Calculated properties

According to r2SCAN, the point defect V_Ga[0] in TaWGaB2 (space group Pmmn, #59) has a vacancy-induced change in total magnetic moment of 0.00 μ_B.